Computed values

Calculations on cubic HgF$_2$ (on the lattice of CdF2) with PBEsol yield a Hill shear modulus of 31.41 GPa, an aggregate Young's modulus Y (VRH) of 88.18 GPa, an elastic modulus C$_{11}$ of 200.7 GPa, an elastic modulus C$_{12}$ of 128.9 GPa and an elastic modulus C$_{44}$ of 28.75 GPa.
With SevenNet-l3i5 (machine-learned potential), we obtain for cobalt palladium silicide (Co$_3$PdSi$_4$) (R3, no. 146) a Hill shear modulus of 50.83 GPa, an aggregate Young's modulus Y (VRH) of 141.4 GPa, an elastic modulus C$_{11}$ of 295.5 GPa, an elastic modulus C$_{12}$ of 175.6 GPa, an elastic modulus C$_{13}$ of 180.0 GPa and an elastic modulus C$_{33}$ of 284.6 GPa.